Computed values

- ZrHfGe2O8 in I-4m2, +1.6% (100) biaxial strain, out-of-plane dimension fixed: DD-r²SCANH calculated minimum direct band gap 7.118 eV
- HgAg2GeS4 in I-42m, biaxially strained by -1% in the (001) plane: mBEEF calculated minimum direct band gap 0.738 eV